We ran HSE06 hybrid DFT on AgCs5Cl4 (No. 139) (-0.8% [001] uniaxial strain) and found that its calculated direct band gap is 1.895 eV, its strain energy Es is 0.213 meV per atom and its uniaxial stress (+ tensile, − compressive) is -0.189 GPa.
We ran PET-OMat-S (machine-learned potential) on VNbB2 (No. 26) and found that its volume per atom is 10.4 Å³ per atom.